At the HSE06 level, the InMgBr3(101) surface (#62) (In termination above Br, In, 2 Br and Mg, from the bulk band edges) shows an electron affinity χ of 2.6 eV.
According to HSE06, the Nb2Te3O11(011) surface (#18) (O (out of TeO2) termination above O, O, Te, O, TeO (out of TeO2) and O, from the bulk band edges) has an electron affinity χ of 4.1 eV.
At the HSE06 level, the CuGd2RbS4(100) surface (#63) (CuGd2RbS4 termination above CuGd2RbS4, from the bulk band edges) shows an electron affinity χ of 3.0 eV.
At the HSE06 level, the (10-1) surface of AgVP2O7 (P21/c) (ending in O (out of PO) over O, P (out of PO), O, O, P, 3 O, AgV, AgV, 3 O, P, O, O and PO, from the bulk band edges) shows an electron affinity χ of 4.4 eV.
According to r2SCAN, the PdBi2CaO6(01-12) surface (#146) (O termination above O and 2 Bi, from the bulk band edges) has an electron affinity χ of 3.5 eV.
At the r²SCAN+rVV10 level, the In2Ag2TeSe3(110) surface (#5) (Ag termination above Se, from the bulk band edges) shows an electron affinity χ of 4.9 eV.
At the r²SCAN+rVV10 level, the (100) surface of C2H20CuLi2N6O22P6 (P-1) (ending in H2O over O, from the bulk band edges) shows an electron affinity χ of 4.8 eV.
At the r2SCAN level, the (100) surface of TaVO5 (Pnma) (ending in O over V, from the bulk band edges) shows an electron affinity χ of 6.2 eV.
According to HSE06, the (001) surface of Ba2ZnSbP (P21/m) (ending in Ba over Sb, from the bulk band edges) has an electron affinity χ of 1.5 eV.
According to HSE06, the SnCu2BaSeS3(010) surface (#1) (half a layer of Ba termination above S, from the bulk band edges) has an electron affinity χ of 2.1 eV.
According to HSE06, the SnNiTeO6(0001) surface (#163) (half a layer of NiTe termination above 3 O, from the bulk band edges) has an electron affinity χ of 5.4 eV.
According to HSE06, the Al10Ba3GeO20(010) surface (#12) (2 O termination above 2 Al, from the bulk band edges) has an electron affinity χ of 1.9 eV.
According to r²SCAN+U, the (100) surface of ZnFeF4 (Cmmm) (ending in F over ZnFeF2, from the bulk band edges) has an electron affinity χ of 4.3 eV.
At the r2SCAN level, the tetragonal NbLaO4(112) surface (O termination above 2 O, from the bulk band edges) shows an electron affinity χ of 2.7 eV.
At the HSE06 level, the C20H12Cd3N14S6(001) surface (#2) (S (out of NS) termination above 2 H (out of H2N), C, 2 C, N (out of H2N), CN, H, N (out of NS) and Cd, from the bulk band edges) shows an electron affinity χ of 3.7 eV.
According to HSE06, the beta-Zn2BaP2(101) surface (half a layer of Ba termination above Zn, from the bulk band edges) has an electron affinity χ of 2.1 eV.
At the r2SCAN level, the (001) surface of Y6CrGe2S14 (P1) (ending in S over S, Y, GeS, S, Y, YS, 2 S and Cr, from the bulk band edges) shows an electron affinity χ of 3.9 eV.
According to r2SCAN, the (101) surface of Cu2FeSnS4 (I-42m) (ending in half a plane of Sn over S, from the bulk band edges) has an electron affinity χ of 4.8 eV.
According to r²SCAN+rVV10, the Zn2CdMgTe4(110) surface (#121) (Zn2Te2 termination above MgCdTe2, from the bulk band edges) has an electron affinity χ of 3.9 eV.
According to r2SCAN, the Hf3SiO8(110) surface (#215) (2 O termination above 2 Hf, from the bulk band edges) has an electron affinity χ of 2.3 eV.
According to r2SCAN, the (10-1) surface of BaPO3F (P21/c) (ending in OF over F, from the bulk band edges) has an electron affinity χ of 0.6 eV.
At the r2SCAN level, the sulvanite VCu3S4(111) surface (#215) (3 Cu termination above S, from the bulk band edges) shows an electron affinity χ of 4.8 eV.
According to r2SCAN, the hexagonal Y2O3(01-11) surface (#164) (O termination above Y, from the bulk band edges) has an electron affinity χ of 1.0 eV. In the lab, Y2O3 (Ia-3) shows an electron affinity of 1.84 eV.
At the HSE06 level, the SnHf3Sr4O12(001) surface (#2) (2 O termination above HfSn, from the bulk band edges) shows an electron affinity χ of 0.8 eV.
According to r2SCAN, the MgCu2O4(211) surface (#88) (Cu termination above O, from the bulk band edges) has an electron affinity χ of 5.9 eV.
At the HSE06 level, the tetragonal KBH4(110) surface (2 H termination above KB, from the bulk band edges) shows an electron affinity χ of 0.3 eV.
According to HSE06, the CuCaAs(10-11) surface (#194) (half a layer of Ca termination above Cu, from the bulk band edges) has an electron affinity χ of 1.9 eV.
According to HSE06, the (010) surface of Ca2YGaTe5 (Cmc21) (ending in Te over Te, from the bulk band edges) has an electron affinity χ of 4.6 eV.
According to HSE06, the SnMgCu2S4(102) surface (#121) (SnMgCu2S4 termination above SnMgCu2S4, from the bulk band edges) has an electron affinity χ of 4.6 eV.
According to HSE06, the (001) surface of Sc2GeS4 (Pnma) (ending in S over Ge, from the bulk band edges) has an electron affinity χ of 4.2 eV.
At the HSE06 level, the BeLiP(001) surface (#129) (Li termination above P, from the bulk band edges) shows an electron affinity χ of 1.6 eV.
According to r²SCAN+rVV10, the ordered In0.5Al0.5Sb(001) surface (#122) (half a layer of Sb termination above InAl, from the bulk band edges) has an electron affinity χ of 3.8 eV.